Computed values

rev-vdW-DF2 predicts that AbA-BcB-AbA-BcB-AbA-stacked 5-layer MoSe2 (stacking listed bottom to top, anions in uppercase) (remark: not checked against measurements; sensitive to the choice of valence shells) has an interlayer E_bind (per interface) of 22.60 meV/Å².